Simulation summary

| crystal | symmetry | system | functional | remark | result |
|---|---|---|---|---|---|
| wurtzite-derived zinc antimony nitride | - | - | DFT (r2SCAN) | - | shear modulus 70 GPa; Young's modulus 181 GPa |
| tetragonal Ba₃InN | P4/mbm | neutral N vacancy (V_N), nitrogen chemical potential at its upper limit | DFT (r2SCAN) | - | formation energy -0.71 eV |
| (310)-oriented cubic Mg₃Hg₁₂RuS₁₆ surface | I4̄3m | - | DFT (r2SCAN) | perhaps lowered by a distortion | surface energy 0.34 J/m² |
| LuCoC2 | Amm2 | - | r2SCAN+rVV10 | - | volume 11.2 Å³ per atom |